{"compound": "amorphous SiO2 with 4.1 OH per nm²", "system": "surface O atom (bonded to Si, and to Zr of the adsorbate; accepting an H bond from O; 0.2 Å below the adsorbate-free surface's top heavy atom) beside reacted ZrCp(NMe2)3 (turned into C11H24N3Zr (with H from the slab, on O)), coverage 0.69 per nm²", "method": "r2SCAN+rVV10", "remark": "one small patch, and a learned potential made the glass; the surface is metastable, as it has a lower form; other products may be lower", "oxygen–silicon bond length [Å]": 1.60, "O–Zr(ads) bond length [Å]": 2.15, "accepted H-bond length (H···acceptor, O donor) [Å]": 1.76}